Calculated properties

Ba2 Bi4 Ga1 (I4/mmm, no. 139) / r2SCAN+rVV10 / states at the Fermi level per eV per atom of its element (Ba 5d) 0.25 / states at the Fermi level per eV per atom of its element (Ga 4s) 0.022 / states at the Fermi level per eV per atom of its element (Ga 4p) 0.26 / states at the Fermi level per eV per atom of its element (Bi 6s) 0.036 / states at the Fermi level per eV per atom of its element (Bi 6p) 0.50